TASK predicts that substitutional C on an O site near the amorphous SiO₂/amorphous InGaZnO₄ interface (2.2 Å from interface 2 on the amorphous InGaZnO₄ side) (remark: one site in one model; one charge is only metastable; includes a wider rearrangement of the stack; an unsure charge correction; the same calculation in HSE06 missed its lab check) has a transition level above valence band of amorphous InGaZnO4 (+4/+3) of 3.72 eV. HISS gives aluminum vacancy (V_Al) close to the interface between amorphous Al₂O₃ and amorphous InGaZnO₄ (1.8 Å from interface 1 on the amorphous Al₂O₃ side) (remark: one site in one model; a metastable level in HSE06; includes a wider rearrangement of the stack; the same calculation in HSE06 missed its lab check) a transition level above valence band of amorphous InGaZnO4 (-1/-2) of 2.14 eV and a transition level above valence band of amorphous InGaZnO4 (-2/-3) of 1.53 eV. HISS gives C_O + F near the interface of amorphous HfO₂ on amorphous InGaZnO₄ (0.9 Å from interface 1 on the amorphous InGaZnO₄ side) (remark: one site in one model; a metastable level in HSE06; the glass itself may hold the carrier; includes a wider rearrangement of the stack; the same calculation in HSE06 missed its lab check) a transition level above valence band of amorphous InGaZnO4 (+2/+1) of 3.13 eV.